Simulation summary

We ran r²SCAN on BaSc5Ru4 (P4/nmm) and found that its ρ_calc is 5.44 g/cm^3, its energy relative to competing phases is 48 meV atom⁻¹, its atomisation energy per atom is 5.20 eV per atom and its density of states at the Fermi energy is 0.74 per eV per atom. When La3Bi5O12 (P-1) is calculated with r2SCAN+U, the ρ_calc is 7.60 g/cm^3 and the energy relative to competing phases is 58 meV atom⁻¹. When double perovskite barium zinc tungstate is calculated with r²SCAN, the ρ_calc is 7.66 g/cm^3, the energy relative to competing phases is -18 meV atom⁻¹ and the atomisation energy per atom is 5.74 eV per atom. When Y2MnIr2 (Immm) is calculated with r²SCAN, the ρ_calc is 10.10 g/cm^3, the energy relative to competing phases is -46 meV atom⁻¹, the atomisation energy per atom is 5.93 eV per atom and the density of states at the Fermi energy is 0.64 per eV per atom.